With PBEsol, we obtain for Ni2CuAl5 in Pm, monoclinic a heat of formation of -0.31 eV/atom. Calculations on CuSnP2 in I-42d, tetragonal with r2SCAN (remark: doubtful: it includes the strain energy of another functional's geometry) yield a heat of formation of -0.04 eV/atom. With PBEsol, we obtain for Pd2Ni2GeSi3 in Pm, monoclinic a heat of formation of -0.52 eV/atom. Calculations on AuCr2CoO4 in C2/m, monoclinic with PBE yield a heat of formation of -1.23 eV/atom. Calculations on La2Mn3AuSi4 in P-4m2, tetragonal with LDA yield a heat of formation of -0.53 eV/atom. Calculations on NiCu9 in P-6m2 with MACE-MPA-0 (machine-learned potential) yield a heat of formation of 0.01 eV/atom. Calculations on Ta6AlSiC4 in P-6m2, hexagonal with rev-vdW-DF2 (remark: doubtful: it includes the strain energy of another functional's geometry) yield a heat of formation of -0.65 eV/atom. Calculations on RbAlSiO4 in P63, hexagonal with LDA (remark: doubtful: it includes the strain energy of another functional's geometry) yield a heat of formation of -3.08 eV/atom.